First-principles data

Q: What does r2SCAN+rVV10 with HSE06 band edges give for CsPbCl3(100) [Pm-3m]/SrBi2Ta2O9(100) [Cmc2_1]?
A: The ΔEv (CsPbCl3 relative to SrBi2Ta2O9) is 2.41 eV.

Q: What does a dielectric-dependent hybrid + SOC give for the β-AlInxGa1−xO3 (x = 0.25)/β-AlGaO3 heterojunction (substrate: β-Ga2O3(010)) (remark: this method failed a lab check: barrier for holes)?
A: The ΔEv (β-AlIn0.25Ga0.75O3 relative to β-AlGaO3) is -0.070 eV.

Task: estimate the a dielectric-dependent hybrid + SOC result for the β-Al0.75In0.5Ga0.75O3/β-(AlxGa1−x)2O3 (x = 0.25) heterojunction (substrate: β-Al0.5Ga1.5O3(001)).
Answer: ΔEc (β-Al0.5Ga1.5O3 relative to β-Al0.75In0.5Ga0.75O3) 0.393 eV, theoretical bandgap of β-Al0.75In0.5Ga0.75O3 4.987 eV and theoretical bandgap of β-Al0.5Ga1.5O3 5.547 eV

Task: estimate the r2SCAN+rVV10 with HSE06 band edges result for In(101) on SrMoO4(112) (scheelite structure).
Answer: electron Schottky barrier 0.87 eV

Task: estimate the r²SCAN result for GaN covered by amorphous Hf2Lu2O7 (remark: a learned potential made the glass).
Answer: dielectric layer mass density 9.002 g/cm³ and high-frequency dielectric constant of the insulator 3.816

Q: What does HSE give for O in place of As at the interface of ErAs(001) on GaAs(001), ending in As (1.56×10¹⁴ per cm²) (remark: a lone dopant may differ; an idealized interface; the same calculation in r2SCAN failed its lab check on Si and Ge)?
A: The relative energy (As site in bulk-like GaAs vs. main interface site) is 3.13 eV, the energy relative to the main interface site (As site, third atomic layer of GaAs) is 1.64 eV, the relative energy when substituting for As in the first ErAs atomic layer (main interface site = 0) is 0.00 eV and the relative energy (As site in bulk-like ErAs vs. main interface site) is 1.20 eV.

Task: estimate the r2SCAN with hybrid band edges result for 4H-SiC covered by amorphous Y0.8Zr0.2O1.6 (remark: a learned potential made the glass; this method failed a lab check: barrier for electrons).
Answer: conduction-edge offset (Y0.8Zr0.2O1.6 minus 4H-SiC) -0.248 eV

Q: What does r2SCAN with HSE06 band edges give for c-BN(110) contacted by La (remark: this method failed its lab check)?
A: The electron Schottky barrier is 2.72 eV and the hole Schottky barrier is 3.06 eV.

Q: What does r²SCAN give for the interface between Zr3Ti and amorphous SiO2 (remark: a learned potential made the glass)?
A: The metal gate effective work function is 3.540 eV, the separated-electrode WF is 3.409 eV and the unrelaxed W_sep is 2.913 J/m2.

Task: estimate the r2SCAN+rVV10 with HSE06 band edges result for AuSn4(010) [Ccce]/GaP(110) [F-43m] (remark: this method failed a lab check: a barrier's change between two metals on one substrate).
Answer: electron Schottky barrier 1.39 eV and hole Schottky barrier 0.82 eV

Task: estimate the r2SCAN+rVV10 result for BaTiO3(010) [Amm2]/PbF2(110) [Fm-3m].
Answer: work of interfacial separation 1.23 J/m2, shortest nearest-neighbour distance across the interface 2.12 Å and interfacial dipole shift 1.14 eV

Task: estimate the r2SCAN+rVV10 with HSE06 band edges result for Ca2Pt3O8(0001) [R-3m]/V2O5(001) [P2_1/m].
Answer: ΔEv (Ca2Pt3O8 relative to V2O5) 1.48 eV and ΔEc (Ca2Pt3O8 relative to V2O5) 1.61 eV

Q: What does r2SCAN with HSE06 band edges give for the interface between crystalline VZrN2 and amorphous HfO2 (remark: a learned potential made the glass; doubtful)?
A: The hole Schottky barrier is 4.289 eV.

Q: What does r2SCAN+rVV10 give for YSi2(101) [I4_1/amd]/TiSi(110) [Pnma]?
A: The work of interfacial separation is 2.34 J/m2, the shortest nearest-neighbour distance across the interface is 2.37 Å and the V_CPD is -0.72 eV.

Q: What does r2SCAN+rVV10 give for TaN(10-11) [P-6m2]/In6S7(001) [P2_1/m] (remark: this method failed a lab check: work of separation)?
A: The work of interfacial separation is 2.90 J/m2.

Q: What does r2SCAN+rVV10 with HSE06 band edges give for ZnGeN2(100) [Pna2_1]/ScAlN2(010) [Pmc2_1] [wurtzite (10-10)]?
A: The ΔEv (ZnGeN2 relative to ScAlN2) is 0.60 eV and the ΔEc (ZnGeN2 relative to ScAlN2) is -0.34 eV.

Task: estimate the r2SCAN+rVV10 with HSE06 band edges result for Pmc21 ScAlN2(100) [wurtzite (11-20)] on R-3m NiCl2(0001).
Answer: ΔEv (ScAlN2 relative to NiCl2) 2.54 eV and ΔEc (ScAlN2 relative to NiCl2) 2.51 eV

Task: estimate the r2SCAN+rVV10 result for Au(100) [Fm-3m]/Ca4Bi2O(001) [I4/mmm] (remark: this method failed a lab check: work of separation).
Answer: work of interfacial separation 1.46 J/m2

Q: What does r2SCAN+rVV10 with HSE06 band edges give for Pm-3m SrTiO3(110) on Pmc21 InGaN2(100) [wurtzite (11-20)]?
A: The ΔEv (SrTiO3 relative to InGaN2) is -1.64 eV and the ΔEc (SrTiO3 relative to InGaN2) is 0.10 eV.

Task: estimate the r2SCAN+rVV10 result for Ag2O(110) [Pn-3m]/Cu3VSe4(110) [P-43m].
Answer: work of interfacial separation 1.02 J/m2, shortest nearest-neighbour distance across the interface 1.88 Å and interfacial dipole shift -0.70 eV

Task: estimate the r2SCAN+rVV10 result for Zr5Te4(100) [I4/m]/InTaO4(110) [P2/c].
Answer: shortest nearest-neighbour distance across the interface 2.11 Å and interfacial dipole shift -0.63 eV

Task: estimate the r2SCAN+rVV10 result for Cu2CdSiTe4(001) [I-42m]/Sr3P4(100) [Fdd2].
Answer: shortest nearest-neighbour distance across the interface 2.22 Å

Task: estimate the HSE06 + SOC result for the InxGa1−xAs (x = 0.375)/InP heterojunction (substrate: InP(110)).
Answer: ΔEc (InP relative to In0.375Ga0.625As) 0.325 eV, ΔEv (In0.375Ga0.625As relative to InP) 0.484 eV, theoretical bandgap of In0.375Ga0.625As 0.575 eV and theoretical bandgap of InP 1.384 eV

Task: estimate the HSE06 + SOC result for the GaAs1−xPx (x = 0.5)/Ge heterojunction (substrate: Ge(110)) (remark: this method failed a lab check: barrier for electrons).
Answer: ΔEc (Ge relative to GaAs0.5P0.5) -0.182 eV